## Pt4PdLa2Si3 (P-4m2, no. 115)
r2SCAN meta-GGA results
avg. Bader vol. (La): 20.0 Å3
avg. Bader vol. (Pd): 17.3 Å3
avg. Bader vol. (Pt): 22.9 Å3
avg. Bader vol. (Si): 12.8 Å3